First-principles data

amorphous SiO2 with 2.1 OSiMe3 and 2.1 OH per nm², O atom (in C2H4O2; bonded to H and C; donating an H bond to O) of reacted acetic acid (turned into C3H7O2 (with CH3 from the slab, on Si)), coverage 0.69 per nm² by r2SCAN on r2SCAN+rVV10 geometries (remark: one small patch, and a learned potential made the glass; the surface is metastable, as it has a lower form; other products may be lower) -> ground-state QTAIM charge of O -1.22 e, Bader charge on core-ionised O, counting the hole's positive charge -0.75 e, core-hole-induced increase in the adsorbate's Bader electron count (overestimates CT) 0.27
hydroxylated monoclinic HfO2(-111) surface (2.3 terminal OH/nm², 2.3 bridging OH/nm²), O atom (in HMoO3; bonded to Mo, and to Hf of the surface; one of 2 alike) of the adsorbed product of the step O-MoO2Cl* + H2O → O-MoO2(OH)* + HCl (earlier: MoO2Cl2 binds at O-H and loses Cl as HCl), coverage 0.76 per nm² by r2SCAN on r2SCAN+rVV10 geometries (remark: the product may have lower forms) -> ground-state QTAIM charge of O -1.03 e, Bader charge on core-ionised O, counting the hole's positive charge -0.66 e, core-hole-induced increase in the adsorbate's Bader electron count (overestimates CT) 0.39, spread of initial-state O 1s binding-energy shifts over like sites (maximum minus minimum) 0.13 eV
corundum (Al2O3), Pt at an interstitial site, charge 0 by r²SCAN -> atoms-in-molecules (AIM) charge of one oxygen atom 1.9 Å from the defect's center -1.39 e, atoms-in-molecules (AIM) charge of one oxygen atom 2.0 Å from the defect's center -1.43 e, atoms-in-molecules (AIM) charge of one aluminum atom 2.2 Å from the defect's center 2.42 e, atoms-in-molecules (AIM) charge of one oxygen atom 2.4 Å from the defect's center -1.63 e, mean QTAIM charge q(Al) of 3 atoms 2.4 Å from the centre of the defect 2.49 e, atoms-in-molecules (AIM) charge of one oxygen atom 2.5 Å from the defect's center -1.65 e